Computed values

1. α-quartz SiO2, copper interstitial, charge +2, spin 1/2, about C1 symmetry, nucleus: Si with 4 O at 1.57 to 1.69 Å, 2.76 Å from the atom with the most spin, the lower in isotropic coupling's size of 2 such: r2SCAN on HSE06 geometries net spin on the atom (in its Voronoi cell) -0.001 electrons
2. diamond cubic Si, carbon on a lattice site adjacent to gold on a lattice site, charge -1, spin 1, about C3v symmetry, nucleus: Si with 4 Si at 2.35 to 2.37 Å, 3.82 Å from the atom with the most spin, mean of 6 alike: HSE06 net spin on the atom (in its Voronoi cell) 0.043 electrons, net s spin on the atom (in its PAW sphere) 0.003 electrons, net p spin on the atom (in its PAW sphere) 0.009 electrons, net d spin on the atom (in its PAW sphere) 0.004 electrons
3. zinc-blende Si0.5Ge0.5, fluorine interstitial, an ordered alloy, charge 0, spin 1/2, about Cs symmetry, nucleus: Si with 4 Ge at 2.38 to 2.40 Å, 5.51 Å from the atom with the most spin: HSE06 (remark: this charge is never the stable one) net spin on the atom (in its Voronoi cell) 0.024 electrons, net s spin on the atom (in its PAW sphere) 0.004 electrons, net p spin on the atom (in its PAW sphere) 0.008 electrons
4. 4H-SiC, silicon vacancy adjacent to titanium at the silicon position, 4H polytype, charge -3, spin 1/2, on the hexagonal site of Si and the quasi-cubic site of Si, about C1 symmetry, nucleus: C with 3 Si at 1.80 to 1.82 Å, 3.37 Å from the atom with the most spin: r2SCAN on HSE06 geometries net spin on the atom (in its Voronoi cell) 0.070 electrons
5. β-Si3N4 in #176, oxygen interstitial adjacent to a hydrogen interstitial, charge 0, spin 1/2, about C1 symmetry, nucleus: Si with 4 N at 1.71 to 1.75 Å, 2.94 Å from the atom with the most spin: HSE06 (remark: this charge is never the stable one) net spin on the atom (in its Voronoi cell) 0.002 electrons, net s spin on the atom (in its PAW sphere) -0.001 electrons, net p spin on the atom (in its PAW sphere) -0.002 electrons, net d spin on the atom (in its PAW sphere) 0.002 electrons
6. wurtzite AlN, carbon at the aluminum position, charge 0, spin 1/2, about Cs symmetry, nucleus: Al with 4 N at 1.87 to 2.00 Å, 3.08 Å from the atom with the most spin, mean of 2 alike: DD-PBE0 on HSE06 geometries net spin on the atom (in its Voronoi cell) 0.014 electrons
7. tetragonal rutile SnO2, gallium at the tin position, charge +1, spin 1, about C2v symmetry, nucleus: Sn with 6 O at 2.05 to 2.09 Å, 4.86 Å from the atom with the most spin, mean of 4 alike: r2SCAN on HSE06 geometries net spin on the atom (in its Voronoi cell) 0.000 electrons
8. HfSiO4 in I41/amd, N on O's site next to a vacancy of O, charge 0, spin 1/2, about Cs symmetry, nucleus: Hf with 6 O at 2.05 to 2.26 Å and 1 N at 2.11 Å, 3.05 Å from the atom with the most spin: r2SCAN on HSE06 geometries (remark: this charge is never the stable one) net spin on the atom (in its Voronoi cell) 0.032 electrons
9. InGaZnO4 in #10, iridium at the gallium position, Ga and Zn ordered in rows, charge +3, spin 1/2, about Cs symmetry, nucleus: In with 6 O at 2.12 to 2.31 Å, 3.71 Å from the atom with the most spin, mean of 2 alike: PBEsol on HSE06 geometries net spin on the atom (in its Voronoi cell) 0.003 electrons
10. baddeleyite-type HfO2, oxygen vacancy adjacent to lanthanum at the hafnium position, charge -2, spin 1/2, on the O site with 3 Hf at a mean 2.08 Å, about C1 symmetry, nucleus: Hf with 7 O at 2.10 to 2.24 Å, 3.27 Å from the atom with the most spin: HSE06 net spin on the atom (in its Voronoi cell) 0.123 electrons, net s spin on the atom (in its PAW sphere) 0.001 electrons, net p spin on the atom (in its PAW sphere) 0.002 electrons, net d spin on the atom (in its PAW sphere) 0.099 electrons
11. zinc-blende GaP in #216, gallium vacancy, charge -1, spin 1, about C3v symmetry, nucleus: Ga with 4 P at 2.33 to 2.39 Å, 4.44 Å from the atom with the most spin, mean of 3 alike: PBEsol on HSE06 geometries net spin on the atom (in its Voronoi cell) 0.006 electrons